Computed values

Task: estimate the DFT-r2SCAN result for Mg2WIr5B2 (P4/mbm).
Answer: plasma frequency 3.56 eV, rms Fermi velocity 6.14 ×10⁵ m/s, resistivity times mean free path 24.6 ×10⁻¹⁶ Ω m², lowest plasma frequency 2.84 eV, highest plasma frequency 4.68 eV and resistivity times mean free path along best axis 12.8 ×10⁻¹⁶ Ω m²

Q: What does DFT-r2SCAN give for NiSn$_{2}$Ti$_{8}$ (Cm, no. 8)?
A: The plasma frequency is 1.30 eV, the rms Fermi velocity is 1.58 ×10⁵ m/s, the resistivity times mean free path is 49.6 ×10⁻¹⁶ Ω m², the lowest plasma frequency is 1.15 eV, the highest plasma frequency is 1.51 eV and the resistivity times mean free path along best axis is 37.2 ×10⁻¹⁶ Ω m².

Q: What does DFT-r2SCAN give for C$_{3}$Si$_{3}$W$_{2}$Y$_{4}$ (C2/c, no. 15)?
A: The plasma frequency is 2.20 eV, the rms Fermi velocity is 2.86 ×10⁵ m/s, the resistivity times mean free path is 31.9 ×10⁻¹⁶ Ω m², the lowest plasma frequency is 1.94 eV, the highest plasma frequency is 2.37 eV and the resistivity times mean free path along best axis is 28.0 ×10⁻¹⁶ Ω m².

Task: estimate the DFT-r2SCAN result for ZrRh3In2 (Cmmm).
Answer: plasma frequency 3.32 eV, rms Fermi velocity 3.78 ×10⁵ m/s, resistivity times mean free path 18.2 ×10⁻¹⁶ Ω m², lowest plasma frequency 1.56 eV, highest plasma frequency 4.22 eV and resistivity times mean free path along best axis 11.5 ×10⁻¹⁶ Ω m²

Q: What does DFT-r2SCAN give for Ca2YAgAu2In3 (Amm2)?
A: The plasma frequency is 3.88 eV, the rms Fermi velocity is 4.63 ×10⁵ m/s, the resistivity times mean free path is 18.0 ×10⁻¹⁶ Ω m², the lowest plasma frequency is 3.08 eV, the highest plasma frequency is 5.03 eV and the resistivity times mean free path along best axis is 11.3 ×10⁻¹⁶ Ω m².

Task: estimate the DFT-r2SCAN result for As$_{3}$MnRh$_{6}$Si (P$\bar{6}$m2, no. 187).
Answer: plasma frequency 3.13 eV, rms Fermi velocity 3.74 ×10⁵ m/s, resistivity times mean free path 19.9 ×10⁻¹⁶ Ω m², lowest plasma frequency 3.09 eV, highest plasma frequency 3.15 eV and resistivity times mean free path along best axis 19.5 ×10⁻¹⁶ Ω m²

Task: estimate the DFT-r2SCAN result for Gd$_{3}$In$_{3}$Pt$_{2}$ (P$\bar{6}$2m, no. 189).
Answer: plasma frequency 2.78 eV, rms Fermi velocity 3.44 ×10⁵ m/s, resistivity times mean free path 25.2 ×10⁻¹⁶ Ω m², lowest plasma frequency 2.11 eV, highest plasma frequency 3.78 eV and resistivity times mean free path along best axis 15.1 ×10⁻¹⁶ Ω m²

Q: What does DFT-r2SCAN give for InSn$_{2}$Y$_{5}$ (I4/mcm, no. 140)?
A: The plasma frequency is 1.61 eV, the rms Fermi velocity is 2.42 ×10⁵ m/s, the resistivity times mean free path is 51.7 ×10⁻¹⁶ Ω m², the lowest plasma frequency is 1.53 eV, the highest plasma frequency is 1.65 eV and the resistivity times mean free path along best axis is 49.3 ×10⁻¹⁶ Ω m².

Task: estimate the DFT-r2SCAN result for Rh$_{6}$Sc$_{5}$Sn (Cmmm, no. 65).
Answer: plasma frequency 3.47 eV, rms Fermi velocity 4.50 ×10⁵ m/s, resistivity times mean free path 19.9 ×10⁻¹⁶ Ω m², lowest plasma frequency 3.00 eV, highest plasma frequency 3.75 eV and resistivity times mean free path along best axis 16.3 ×10⁻¹⁶ Ω m²

Q: What does r2SCAN+rVV10 give for Ca$_{4}$P (Pm$\bar{3}$m, no. 221)?
A: The plasma frequency is 1.50 eV, the rms Fermi velocity is 2.25 ×10⁵ m/s, the resistivity times mean free path is 59.6 ×10⁻¹⁶ Ω m² and the spin polarisation of current is -54 %.

Q: What does DFT-r2SCAN give for Co$_{6}$Nb$_{3}$Ta$_{4}$ (R$\bar{3}$m, no. 166)?
A: The plasma frequency is 2.06 eV, the rms Fermi velocity is 1.59 ×10⁵ m/s, the resistivity times mean free path is 20.4 ×10⁻¹⁶ Ω m², the lowest plasma frequency is 1.62 eV, the highest plasma frequency is 2.25 eV and the resistivity times mean free path along best axis is 17.5 ×10⁻¹⁶ Ω m².

Q: What does DFT-r2SCAN give for As$_{2}$NRh$_{2}$Sr$_{2}$ (C2/m, no. 12)?
A: The plasma frequency is 3.39 eV, the rms Fermi velocity is 3.54 ×10⁵ m/s, the resistivity times mean free path is 16.6 ×10⁻¹⁶ Ω m², the lowest plasma frequency is 2.28 eV, the highest plasma frequency is 4.31 eV and the resistivity times mean free path along best axis is 10.8 ×10⁻¹⁶ Ω m².